Simulation summary

Q: What does PBEsol ΔSCF on r2SCAN+rVV10 geometries give for a surface O atom (bonded to H and 2 Ti; level with the adsorbate-free surface's top heavy atom) beside the adsorbed product of the step H2O → OH* + H* (H2O dissociates at a bond to H) on bare r-TiO₂(110) (rutile phase) (coverage = 0.87/nm2) (remark: the product may have lower forms)?
A: The E_B(O 1s) (adsorbate-free surface E_vac = 0, calibrated to one experimental line) is 537.27 eV and the XPS chemical shift of O 1s from the substrate component is 1.16 eV.

Task: estimate the PBEsol ΔSCF on r2SCAN+rVV10 geometries result for a surface O atom (bonded to 3 Ga; 0.1 Å above the adsorbate-free surface's top heavy atom) beside reacted TaCl5 (split into Cl4Ta (on Ga and O) and Cl (on Ga)) on clean (010) surface of β-Ga₂O₃ (coverage = 0.73/nm2) (remark: its lab check passed, but had no case like this; the surface is metastable, as it has a lower form; other products may be lower).
Answer: E_B(O 1s) (adsorbate-free surface E_vac = 0, calibrated to one experimental line) 536.47 eV and XPS chemical shift of O 1s from the substrate component 0.05 eV

Q: What does PBEsol ΔSCF on r2SCAN+rVV10 geometries give for a surface O atom (bonded to H and Hf, and to Ti of the adsorbate; 0.1 Å above the adsorbate-free surface's top heavy atom) beside intact adsorbed TiF4 on hydroxylated monoclinic HfO2(-111), with 2.3 terminal OH and 2.3 bridging OH per nm² (coverage 0.76 per nm²) (remark: its lab check passed, but had no case like this)?
A: The E_B(O 1s) (adsorbate-free surface E_vac = 0, calibrated to one experimental line) is 537.11 eV and the XPS chemical shift of O 1s from the substrate component is 1.77 eV.

Task: estimate the PBEsol ΔSCF on r2SCAN+rVV10 geometries result for an O atom (in O4Ru; bonded to Ru, and to Si of the surface; O-Ru 2.01 Å, O-surface Si 1.63 Å; one of 2 alike) of reacted RuO4 (inserted into a surface Si-Si bond) on bare Si(100), with buckled dimers (p(2×2)) (coverage 0.85 per nm²) (remark: its lab check passed, but had no case like this; other products may be lower).
Answer: E_B(O 1s) (adsorbate-free surface E_vac = 0, calibrated to one experimental line) 534.51 eV

Q: What does HSE06 ΔSCF on r2SCAN+rVV10 geometries give for an O atom (in C2HF3O2; bonded to C, and to Si of the surface) of reacted CF3COOH (turned into C3H4F3O2 (with CH3 from the slab, on Si)) on amorphous SiO₂ slab with 2.1 –OSiMe3/nm² and 2.1 OH/nm² on its surface (coverage = 0.69/nm2) (remark: its lab check passed, but had no case like this; one small patch, and a learned potential made the glass; the surface is metastable, as it has a lower form; other products may be lower)?
A: The E_B(O 1s) (adsorbate-free surface E_vac = 0, calibrated to one experimental line) is 537.07 eV and the XPS chemical shift of O 1s from the substrate component is -0.47 eV.

Q: What does HSE06 ΔSCF on r2SCAN+rVV10 geometries give for a surface O atom (bonded to H and 2 Al, and to Zr of the adsorbate; donating 2 H bonds to O; level with the adsorbate-free surface's top heavy atom) beside the adsorbed product of the step O-H* + Zr(NEtMe)4 → O-Zr(NEtMe)3* + HNEtMe on hydroxylated alpha-phase Al₂O₃ (0001) with 15.3 × 10¹⁴ bridging OH groups per cm² (coverage = 0.73/nm2) (remark: its lab check passed, but had no case like this; the product may have lower forms)?
A: The E_B(O 1s) (adsorbate-free surface E_vac = 0, calibrated to one experimental line) is 535.53 eV and the XPS chemical shift of O 1s from the substrate component is 1.38 eV.

Q: What does r2SCAN ΔSCF on r2SCAN+rVV10 geometries give for an O atom (bonded to C and Hf, and to Zr of the surface; one of 2 alike) of intact adsorbed Hf(OMe)4 on hydroxylated monoclinic ZrO₂(1̄11) surface (4.5 bridging OH/nm²) (coverage = 0.75/nm2) (remark: its lab check passed, but had no case like this; a bond of the surface opens)?
A: The E_B(O 1s) (adsorbate-free surface E_vac = 0, calibrated to one experimental line) is 536.23 eV, the XPS chemical shift of O 1s from the substrate component is 1.57 eV, the ΔBE_initial(O 1s) vs. substrate peak is 0.69 eV and the final-state (screening) contribution to the O 1s binding energy shift from the substrate line is 0.88 eV.

Task: estimate the r2SCAN ΔSCF on r2SCAN+rVV10 geometries result for a surface O atom (bonded to Zn, and to Ta of the adsorbate; accepting an H bond from O; level with the adsorbate-free surface's top heavy atom) beside the adsorbed product of the step O-H* + Ta(NMe2)5 → O-Ta(NMe2)4* + HNMe2 on hydroxylated wurtzite ZnO(10-10), with 3.0 terminal OH, 3.0 bridging OH and 3.0 H2O per nm² (coverage 0.75 per nm²) (remark: its lab check passed, but had no case like this; the product may have lower forms).
Answer: E_B(O 1s) (adsorbate-free surface E_vac = 0, calibrated to one experimental line) 534.83 eV, XPS chemical shift of O 1s from the substrate component -0.13 eV, ΔBE_initial(O 1s) vs. substrate peak -0.26 eV and final-state (screening) contribution to the O 1s binding energy shift from the substrate line 0.13 eV

Task: estimate the HSE06 ΔSCF on r2SCAN+rVV10 geometries result for a surface O atom (bonded to 3 La, and to Si of the adsorbate; 0.6 Å above the adsorbate-free surface's top heavy atom) beside reacted SiCl4 (split into Cl3Si (on La and O) and Cl (on La)) on bare hexagonal La2O3(0001) (coverage 0.83 per nm²) (remark: its lab check passed, but had no case like this; other products may be lower; a little less sure, as it converged slowly).
Answer: E_B(O 1s) (adsorbate-free surface E_vac = 0, calibrated to one experimental line) 536.06 eV